DFT results

1. B2 ScAl (space group Pm-3m, No. 221), dilute Si solute: DFT-r2SCAN (remark: it replaces Al; with a chemical potential of -0.76 eV for the replaced atom) enthalpy of solution from the pure element -0.68 eV
2. CrPSe3 (space group P21/m), (001) surface, ending in PSe over 2 Se: r2SCAN+rVV10 sphere-integrated magnetic moment of the topmost chromium atoms 2.86 Bohr magnetons
3. rutile titanium(IV) oxide, Si incorporated on the Ti sublattice: r2SCAN with HSE06 band edges charge-state transition level (0/+) referenced to the VBM 0.28 eV, donor ionization energy (0/+) 3.10 eV
4. Cu₂CdSnTe₃S (11-1) surface (space group Cm, No. 8), Cu termination above Te, from the bulk band edges: DFT-HSE06 CBM depth below vacuum 4.9 eV
5. bismuth tetratitanate (space group C2/c, No. 15), Sn incorporated on the Bi sublattice: r2SCAN with HSE06 band edges free-to-bound emission linewidth at room temperature (hole capture in charge state -1) 0.59 eV
6. Co5Si (space group Pmmn), (010) surface, ending in half a plane of CoSi over 2 Co: DFT-r2SCAN surface energy γ 2.2 J m-2
7. In2TeSe2 (space group I41md), F on Te's site: DD-RSH-CAM charge-state transition level (-/+) referenced to the VBM 1.55 eV, charge-state transition level (-/+) under the CBM 1.15 eV
8. yttrium(III) fluoride, F vacancy diffusion, orthorhombic, +1 charge state: CCSD(T) embedded in RPA+ (remark: not checked against measurements) migration energy for a single jump over the second-shortest distance (2.56 Å) 0.16 eV